First-principles data

Within r2SCANh, MgZnBe2Se4 (Pm) is found to have a formation energy of -1.04 eV per atom. Within hybrid DFT (HSE06), NaBiTc2O6 (R3) is found to have a formation energy of -1.49 eV per atom. SnSr2O4 (P4_2/ncm) was studied in DFT (r2SCAN), where its net magnetic moment equals 0.00 μB per atom. LiI7O18 (P3) was studied in r2SCAN+rVV10, where its formation energy equals -0.40 eV per atom.